DFT results

Q: What does HSE06 give for the complex formed by an O vacancy and a substitutional Mg impurity at the Hf site in monoclinic hafnium oxide (minimum-energy configuration at every charge state) (remark: the supercell may bias an open shell's anisotropy; not checked against measurements)?
A: The sensitivity of the defect formation energy to biaxial tensile strain in the (001) plane, charge state -1, electron chemical potential at the VBM is -11 meV/% and the strain coefficient of the formation energy for uniaxial stress along [100], tension positive, charge state q = -1, EF = VBM is -45 meV/%.